DFT results

Task: estimate the HSE06 hybrid DFT result for C15b CaMgNi₄.
Answer: volume 14.1 Å³ per atom